DFT results

| crystal | system | functional | remark | result |
|---|---|---|---|---|
| t-phase HfO<sub>2</sub> (space group P42/nmc) with 25 cation% Ce | unstressed, disorder represented by a single Hf<sub>24</sub>Ce<sub>8</sub>O<sub>64</sub> quasirandom cell | DFT-PBEsol | the tetragonal cell is distorted, and is tetragonal only on average | short lattice constant of the pseudocubic cell 5.143 Å; intermediate-length cell edge in the pseudocubic setting 5.151 Å; long-axis lattice parameter of the pseudocubic cell 5.251 Å |
| the aqueous reaction H2O + SiHCl(SiH3)2 → HCl + SiH(OH)(SiH3)2 | undissociated molecules at 1 mol/L in pure water, no explicit solvent | PBE0-D3(BJ)/SMD//B3LYP-D4 | checked against only a few measurements | change in Gibbs energy on reaction at 25 °C 21.3 kJ/mol |